1. tetragonal Tl₂MnSiSe₄ [I4̄2m]: HISS (remark: not the ground state) largest spin moment on one atom 4.613 μB
2. rhombohedral potassium rubidium titanium chloride KRb₂TiCl₆ [R3̄]: HISS largest spin moment on one atom 0.892 μB
3. MnZnF4 [Pnc2]: r2SCAN+rVV10 (remark: not the ground state) largest spin moment on one atom 4.412 μB
4. rhombohedral copper molybdenum bromide Cu₂MoBr₆ [R3̄], two-dimensional structure, 1 layer: HSE03 largest spin moment on one atom 1.795 μB
5. orthorhombic MnSnSb₂O₈ [Cmmm], (010) surface plane, 10.2 Å film: HSE06 hybrid DFT (remark: not the ground state) largest spin moment on one atom 4.375 μB
6. KSmF4 [Pnma], (001) surface, 7.7 Å film: HSE06 hybrid DFT largest spin moment on one atom 4.881 μB
7. tetragonal Ca₂SeTe [P4/mmm], As incorporated on the Se sublattice, 25% As: RS-DDH (remark: doubtful: differences from other cells or methods may come from unequal k-meshes, smearings or other settings) largest spin moment on one atom 0.565 μB
8. 2H-CuAlO2 [P63/mmc], Ta substituting for Cu, 12.5% Ta: r2SCAN+rVV10 (remark: doubtful: differences from other cells or methods may come from unequal k-meshes, smearings or other settings) largest spin moment on one atom 0.570 μB